According to DFT (PBEsol), Hf4N8SnZr (No. 38) has a formation energy of -1.44 eV/atom.

At the BEEF-vdW level, the (001) surface of Ti3Cu2Al4 (C2/m) (6.8 Å film) shows a work function of 4.43 eV.